Calculated properties

compound	symmetry	case	theory	remark	substitution energy [eV]
La2Pd4AgSi3	P-4m2	Al substituting for Si (4-fold site), 1 in 12	r²SCAN+SOC	-	-0.2
monoclinic Ba4PoI4	#12	Te at the I position (5-fold site), 1 in 12	mBEEF	doubtful: it includes the strain energy of another functional's geometry	-0.9
zinc silicate phase II	-	Te at the Zn position, 1 in 8	HSE	doubtful: it includes the strain energy of another functional's geometry	5.0
triclinic In3P2As	#1	Si at the P position (site 1 of 3), 1 in 12	r²SCAN+D4	doubtful	1.8
Mg2Cd3HgTe6	P-4m2	In substituting for Mg, 1 in 8	r²SCAN	doubtful	1.9
monoclinic arsenic triselenide	#12	Rh at the As position (6-fold site), 1 in 12	r²SCAN+rVV10	-	-1.1
MoP	P3m1	Fe substituting for Mo, 1 in 18	HSE	-	1.5
GdCo9Si2	I41/amd	Fe substituting for Co (12-fold site), 1 in 18	SevenNet-0 (machine-learned potential)	-	-0.1
monoclinic Cu2Cr3TaS8	#10	Al at the Cr position (site 2 of 2), 1 in 6	r²SCAN	not the ground state; doubtful: it includes the strain energy of another functional's geometry	-0.2
triclinic ordered Ge1.75Si1.25C	#1	B at the C position (site 1 of 4), 1 in 8	GGA-PBEsol	-	-1.3
A15 V3Ir	Pm-3n	Mg substituting for V, 1 in 24	r²SCAN	-	1.5
La4Ni3Sb8	Fmm2	Ga substituting for Sb (site 3 of 3), 1 in 16	r²SCAN+SOC	doubtful: it includes the strain energy of another functional's geometry	0.7